La2Pd3IrSn4 (C222), In substituting for Pd (4-fold site), 1 in 9 | HSE06 | substitution energy E_sub: 1.50 eV